DFT-r2SCAN gives In₃AlAs₄ (space group P-43m) an electron effective mass m* of 0.03 m_e.